DFT results

## β-gallium oxide, substitutional B impurity at the Ga site, tetrahedral Ga site, neutral, B relaxed off the site
DFT (r2SCAN) results
off-centre shift of boron relative to the lattice site: 0.57 angstrom

## gaseous IrClBr, name: bromochloroiridium
ωB97X-D3(BJ) results
zero-point vibrational energy (ZPVE): 0.051 eV